{"formula": "Ti₄GeC₂P", "sg": "P6̄m2", "case": "point defect V_Ti⁰ (site 1 of 2), 32-atom cell", "xc": "r²SCAN", "mean outward shift of the defect site's first shell of neighbours [Å]": 0.110, "largest shift of a host atom [Å]": 0.111}
{"formula": "LaAuS₂", "sg": "C2/m", "xc": "r²SCAN", "shortest distance between two atoms [Å]": 2.290}
{"formula": "Ni₄CuSn", "sg": "C2/m", "xc": "r²SCAN", "calculated band gap [eV]": 0.0}
{"formula": "HfNb₂B₄", "sg": "Immm", "xc": "OFR2", "volume [Å³ per atom]": 11}